First-principles data

According to HSE06, the Ti interstitial (Ti_i) in cubic GaAs (charge +1, spin 3/2, about Td symmetry, nucleus: As with 4 Ga at 2.39 to 2.46 Å, 5.02 Å from the atom with the most spin, mean of 4 alike) (remark: the isotropic part lacks core polarization; in a test radical the isotropic part was over 25% off the all-electron value) has an isotropic ⁷⁵As hyperfine coupling a of 9.50 MHz and an axial ⁷⁵As hyperfine coupling b (A∥ = a + 2b) of -0.66 MHz.